Computed values

| compound | symmetry | case | method | remark | result |
|---|---|---|---|---|---|
| amorphous ternary oxide containing indium and zinc in a mole ratio of 1 to 1 | - | In atom (neighbours O at 2.09, 2.14, 2.14, 2.18, 2.34 and 2.48 Å; nearest metal Zn at 2.98 Å), pristine, quenched model 2 | r2SCAN ΔSCF | not checked against measurements; a learned potential made the glass | In 3d core-level shift (CLS) from the mean In binding energy in the pristine film -0.24 eV |
| amorphous SiO₂ film surface with an areal OH density of 4.1/nm² | - | reaction [C2H3O2]* + Mo(cht)(CO)3 → [C2H3O2]Mo(cht)(CO)2* + CO (Mo(cht)(CO)3 = tricarbonyl(cycloheptatriene)molybdenum) at a full inhibitor layer of acetic acid (bound by AcOH + OH* → C2H3O2* + H2O; 3.4 per nm²), less one molecule per cell,, 1.45 nm² periodic slab, gas held at 10 Pa | transition-state theory on HSE06-D3(BJ)//r2SCAN+rVV10 | not checked against measurements; an unconfirmed saddle; one patch of a glass that a learned potential made; the slab has a lower form; with estimated vibrations | lg(r_net / s⁻¹) per site, competing pathways excluded, T = 150 °C -12.7; lg(r_net / s⁻¹) per site, competing pathways excluded, T = 250 °C -10.5; lg(r_net / s⁻¹) per site, competing pathways excluded, T = 350 °C -8.9 |
| gas-phase dissociative electron attachment e⁻ + SiF3(NEtMe) → SiF3 + NEtMe⁻ | - | - | r2SCAN-D4//ωB97X-D3(BJ) | not checked against measurements | minimum energy thermochemically required for the reaction at 0 K 3.65 eV |
| SiGe:P (F-43m, N_P = 3.7×10²⁰ cm⁻³, 1.56% of Ge sites) | - | non-SOC calculation, ordered alloy host at its undoped r2SCAN lattice constants, periodic neutral impurity array | r2SCAN meta-GGA | the same calculation in HSE06 missed its lab check | Fermi level position above the VBM 0.897 eV; optical m* for n-type carriers 0.345 m_0; unscreened free-carrier plasma energy 1.21 eV |
| clean GaN(0001)-2×2 with Ga adatoms | - | reaction GeH4(g) → GeH3* + H* (dissociative adsorption; GeH3 goes to the Ga rest atom and H to the Ga adatom) at an adatom and the nearest rest atom (bare Ga and bare Ga), 1.05 nm² cell | r2SCAN+rVV10 | this method missed its lab check on barriers | energy barrier measured from the adsorbed state 0.59 eV; E_TS relative to separated reactants 0.01 eV; reverse reaction barrier 1.71 eV; overall energy barrier (largest rise from any state to a later one) 0.59 eV |
| amorphous ternary oxide containing indium and zinc in a mole ratio of 1 to 3 | - | O atom (neighbours Zn at 1.91 Å (which has 5 O), Zn at 1.99 Å (4 O), Zn at 2.05 Å (4 O), In at 2.11 Å (5 O)), quenched sample no. 4, free of defects, convolved with a 1 eV broadening function, energies calibrated on the observed peak of ZnO | r2SCAN with half a core hole | not checked against measurements; a learned potential made the glass | O K-edge σ_abs at peak 1 of 3 0.75 Mb; maximum cross-section σ_max of O K-edge absorption peak 2 of 3 1.24 Mb; O K-edge absorption cross section at the 3rd of 3 peaks 0.78 Mb |
| a-InGaZnO₄ at a low density of 5.24 g/cm³ | - | O atom (bonded to 1 In and 3 Zn; 2.56 Å from the defect) at interstitial H (charge -1; as a hydroxyl; nearest metals In at 2.4 Å, In at 2.5 Å, Zn at 2.6 Å, Zn at 2.8 Å and Ga at 3.1 Å) | HSE06 on r2SCAN geometries | such values missed their lab check; a learned potential made the glass; metals trap two of the electrons, and in HSE06 such forms are almost never as stable as charge +1; includes a lasting rearrangement of the glass; the sign means little, as η is near 1 | NQCC C_Q for ¹⁷O 1.46 MHz |
| CH₃NH* → CH₃* + NH* on Si-terminated PtSi(011) (lattice parameters b < a < c) | - | - | harmonic transition-state theory on optB88-vdW//rev-vdW-DF2 | the same calculation in rev-vdW-DF2 missed its lab check on barriers; the surface itself rearranges | log10 of the reverse rate coefficient in s⁻¹ per surface site at 300 °C, for unit coverages of the reacting species -10.9 |
| loss of one Cl atom from adsorbed AlClF₂ to the Al/Rh-terminated RhAl(110) surface, leaving AlF₂* and Cl* | - | - | rev-vdW-DF2 | this method missed its lab check | activation energy from the adsorbed reactant 0.21 eV; TS energy vs. gas-phase reactant -1.82 eV |
| hydroxylated monoclinic ZrO₂(-111) facet bearing 4.5 bridging OH groups per square nanometer | - | reaction O-[C3H9Si]* + MoO2Cl2 → O-MoO2Cl* + [C3H9Si]Cl at a full inhibitor layer of (dimethylamino)trimethylsilane (bound by SiMe3(NMe2) + H* → SiC3H9* + C2H7N; 3.0 per nm²), 1.33 nm² supercell | HSE06-D3(BJ)//r2SCAN+rVV10 | not checked against measurements | energy of the adsorbed products relative to the separated reactants -1.31 eV; reaction energy to the fully separated products, referenced to the separated reactants -0.97 eV |
| amorphous Al2O3 with 7.2 OH per nm² | - | reaction [C2F3O2]* + MoO2Cl2 → Cl* + [C2F3O2]MoO2Cl* at a full inhibitor layer of CF3COOH (bound by CF3COOH + OH* → C2O2F3* + H2O; 3.6 per nm²), 1.11 nm² cell, gas at 10 Pa | transition-state theory on HSE06-D3(BJ)//r2SCAN+rVV10 | not checked against measurements; one patch of a glass that a learned potential made; the slab has a lower form; with estimated vibrations | decadic logarithm of the rate coefficient in s⁻¹ for reaction out of the adsorbed state at 400 °C 1.8 |
| gaseous Ge(OEt) | - | name: ethoxogermanium | ωB97M-V//ωB97X-D3(BJ) | - | contribution of germanium 4p atomic orbitals to the molecular orbital holding the excess electron in the relaxed anion 90 %; contribution of oxygen 2p atomic orbitals to the molecular orbital holding the excess electron in the relaxed anion 8 %; rms radius of the anion orbital holding the extra electron after geometry relaxation 2.1 angstrom |
| [HfF(H₂O)₇]³⁺(aq) | - | DD-8 geometry, singlet | ωB97M-V/SMD//B3LYP-D4 with no outer waters | - | IAO net charge q(Hf) 1.88 e; IAO charge on the F ligand -0.54 e; average IAO charge per water ligand 0.24 e; highest IAO charge on any H atom 0.455 e |
| NH₂/NH-terminated amorphous Si₃N₄ (4.3 NH₂/nm², 4.3 NH/nm²) | - | full inhibitor layer of acetic acid (bound by AcOH + NH2* → C2H3O2* + NH3), surface cell area 1.16 nm², 4.3 molecules nm⁻² | rev-vdW-DF2//r2SCAN+rVV10 | r2SCAN+rVV10 missed its lab check on layers' densities and losses; one patch of a glass that a learned potential made; the slab has a lower form | average energy change of the reaction per molecule -0.49 eV; reaction energy of putting back the most weakly held molecule -0.37 eV |
| gaseous ZnCp2 | - | name: bis(cyclopentadienyl)zinc | ωB97X-D3(BJ) | - | shortest Zn–C bond length (central atom to ligand) 2.002 angstrom; longest center-to-ligand Zn–C distance 3.185 angstrom; cyclopentadienyl–zinc–cyclopentadienyl angle 153 degrees |
| gaseous TiCl4(PH3) | - | name: tetrachloro(phosphine)titanium | ωB97M-V//ωB97X-D3(BJ) | - | weight of Cl-centered 3p orbitals in the vertical-ionization hole orbital 55 %; weight of P-centered 3p orbitals in the vertical-ionization hole orbital 31 %; weight of P-centered 3s orbitals in the vertical-ionization hole orbital 8 %; weight of H-centered 1s orbitals in the vertical-ionization hole orbital 4 %; rms radius of the orbital vacated by ionization without geometry relaxation 2.4 angstrom |
| Ga vacancy with added H near the interface of amorphous SiO₂ on amorphous InGaZnO₄ | - | at a depth of 2.6 Å in amorphous InGaZnO₄ from interface 1 | HSE06 hybrid DFT | one site in one model; the defect moves or rebonds away from this site; includes a wider rearrangement of the stack; an unsure charge correction; not checked against measurements | H binding energy at fixed charge state q = +3 (free-atom reference, positive = bound) 5.45 eV; E_b(H) at E_F = E_V of a-InGaZnO₄ (vs. free H atom, E_b > 0 means bound) 5.45 eV |
| Co + W system (two neutral atoms in free space) | - | state: lowest found, energy reference: free atoms | scalar-relativistic r2SCAN | not checked against measurements | interaction potential at an internuclear distance of 0.7 Å 698.9 eV; interaction potential at an internuclear distance of 0.8 Å 386.5 eV; interaction potential at an internuclear distance of 0.9 Å 220.6 eV |
| rutile TiO₂ with 1 Ti replaced by Al and 1 by Ta in a supercell of 8 formula units | - | (110) film with in-plane lattice fixed to RuO₂, most favorable arrangement found, space group Cm, No. 8 | r2SCAN+rVV10 | not checked against measurements; for one orientation of the dopants | mean Ti–X distance (X = bonded atom) 1.952 angstrom; length of the shortest bond to any titanium atom 1.821 angstrom; effective number of nearest neighbors around Ti 5.6; max. Ti displacement from ideal site 0.22 angstrom; mean Al–X distance (X = bonded atom) 1.931 angstrom; length of the shortest bond to any aluminum atom 1.901 angstrom |
| TiN | #225 | [1-10] shear on (110) at fixed hydrostatic p = 8 GPa, other σ_ij relaxed, σ and ε taken with respect to the unsheared state at p | r2SCAN meta-GGA | past the first instability in r2SCAN | true shear stress τ at γ = 14% 32.0 GPa; true shear stress τ at γ = 17.5% 35.1 GPa; true shear stress τ at γ = 21% 36.1 GPa; true shear stress τ at γ = 24.5% 35.7 GPa; true shear stress τ at γ = 28% 34.3 GPa |
| the reaction C6H6* → cyclo[CCHCHCHCHCH]* + H* on Rh(111) | - | - | rev-vdW-DF2 | - | C-H bond length in the transition state (breaking bond) 1.72 angstrom; TS imaginary mode frequency with a frozen slab (absolute value) 789 1/cm; net atomic Bader charges summed over the adsorbate in the transition state -0.18 e; zero-point energy contribution to the forward activation barrier -0.18 eV |
| gaseous Zn(OEt) | - | name: ethoxozinc | ωB97M-V//ωB97X-D3(BJ) | - | contribution of zinc 4s atomic orbitals to the molecular orbital holding the excess electron in the relaxed anion 65 %; contribution of oxygen 2p atomic orbitals to the molecular orbital holding the excess electron in the relaxed anion 20 %; fraction of the excess-electron orbital not spanned by the occupied free-atom shells at the anion equilibrium geometry 9 %; rms radius of the anion orbital holding the extra electron after geometry relaxation 2.1 angstrom |
| CH₂NCH₂* dissociation into CH₂N* and CH₂* on the Hf/N-terminated HfN(100) surface | - | - | harmonic transition-state theory on r2SCAN+rVV10//rev-vdW-DF2 | the same calculation in rev-vdW-DF2 missed its lab check on barriers; the program warned about an electronic state | log₁₀ of the forward rate constant k_f (s⁻¹) at 200 °C 5.0; log₁₀ of the forward rate constant k_f (s⁻¹) at 300 °C 6.4; log₁₀ of the forward rate constant k_f (s⁻¹) at 400 °C 7.4; log10 of the reverse rate coefficient in s⁻¹ per surface site at 300 °C, for unit coverages of the reacting species 4.9 |
| O-vacancy defect with H and F added, near the a-Al₂O₃/a-InGaZnO₄ heterointerface | - | at a depth of 6.4 Å in amorphous InGaZnO₄ from interface 1 | HISS | one site in one model; not checked against measurements | binding energy (positive if bound) relative to a free H atom and a free F atom (Fermi level at the CBM of amorphous InGaZnO4) 7.03 eV |
| gaseous SO2 | - | name: sulfur dioxide | PBE0-D3(BJ)//ωB97X-D3(BJ) | - | IE_v 12.42 eV |
| inner-sphere complex formation in water ([Fe(H₂O)₆]³⁺ + Br⁻ ⇌ [FeBr(H₂O)₅]²⁺ + H₂O) | - | - | r2SCAN-D4/SMD//B3LYP-D4 with 12 explicit outer waters | the same calculation in ωB97M-V/SMD missed its lab check; the method's mean absolute error on like measurements is 1.9 log units | log10 of the stability constant at 25 °C 1.1 |
| amorphous carbon-doped silicon oxide (SiCOH) with a methyl/Si molar ratio of two thirds (represented by Si₂₇C₁₈O₄₅H₅₄) | - | reaction Si-CH3 + H2O → Si-OH + CH4 of one molecule with one Si-CH3 bond, for one 1.83 Å Si–C bond selected for low transition-state energy, attacked Si coordinated by 3 O and 1 C, leaving C by 3 H and 1 Si, at 111°, 111° and 111° to the breaking bond | rev-vdW-DF2 on r2SCAN+rVV10 geometries | not checked against measurements; the glass is a bond-switching model | encounter complex energy relative to the infinitely separated molecule and glass -0.28 eV |
| GeSi₃ | #115 | niobium substituting for silicon (NbSi), ordered alloy, Wyckoff 2g, site coordination 2 Si + 2 Ge, d_avg = 2.38 Å | DD-RSH-CAM | a charge may not be stable; this method missed its lab check on levels | ZPL position for electron capture by a center of charge +1 0.48 eV; Franck-Condon shift d_FC for capture of an electron by a center of charge +1 0.06 eV; vertical emission energy for radiative electron capture by the +1 state 0.42 eV; photoluminescence linewidth at 300 K for recombination of a conduction-band electron with the defect in charge state +1 0.13 eV |
| clean Mo(110) | - | reaction Ru(tmm)(CO)3 → C7H5O3Ru* + H* (by C-H scission; Ru(tmm)(CO)3 = tricarbonyl(trimethylenemethane)ruthenium) at a full inhibitor layer of acetic acid (bound by AcOH → C2H3O* + O* + ½ H2; 3.9 per nm²), 1.54 nm² supercell | optB88-vdW//r2SCAN+rVV10 | not checked against measurements; an unconfirmed saddle; the inhibitors move aside, over an unknown barrier | E_TS relative to the separated reactants 0.28 eV; reaction barrier from the adsorbed state 0.91 eV; ΔE_TS = E_TS(with inhibitor) − E_TS(without inhibitor), best site on each surface 4.57 eV |
| HF/Si(100) at a coverage of 0.8 HF per nm² (starting from the clean p(2×2) buckled-dimer surface) | - | recoil ejection of SiF from the surface, SiF group with 3 Si–Si bonds to the solid and its Si at 1.49 Å below the outermost atom, launched as a whole with 8.317 eV along the outward normal, 1.18 nm² surface cell, T = 0 K, single trajectory | r2SCAN molecular dynamics | - | rise in potential energy 8.8 fs into the simulation 0.90 eV; rise in potential energy 19.3 fs into the simulation 2.80 eV; rise in potential energy 31.3 fs into the simulation 4.43 eV; rise in potential energy 44.8 fs into the simulation 4.99 eV; rise in potential energy 61.3 fs into the simulation 5.33 eV; rise in potential energy 80.8 fs into the simulation 5.92 eV |
| clean CoSi₂(111) surface with Si–Co–Si trilayer termination | - | surface Si atom (bonded to 3 Co and 2 Si, and to O of the adsorbate; 0.2 Å below the adsorbate-free surface's top heavy atom) beside intact adsorbed CF3COOH, surface coverage 0.91 nm⁻² | PBEsol ΔSCF on r2SCAN+rVV10 geometries | its lab check passed, but had no case like this; at best metastable, as a reacted form is lower | Si 2p3/2 core-level binding energy (CLBE, Fermi-level reference, aligned to one measured peak) 99.90 eV; XPS chemical shift of Si 2p3/2 from the substrate component 0.32 eV |
| beta-MoSi₂ | - | magnesium in an interstitial position (Mgᵢ) | DD-RSH-CAM | the guest may have taken a host atom's site; this charge state isn't settled | closest magnesium–silicon distance, charge state 0 2.31 angstrom |